Compound & Space group & Functional & Remark & Mixing energy relative to Mg2NiO4 and Mg2NiS4 in the Cmmm structure [meV per atom] \\
\hline
NiMg2SO3 & Amm2, #38 & BEEF-vdW & doubtful: the cell and its end members may not have kept one structure & -13.14 \\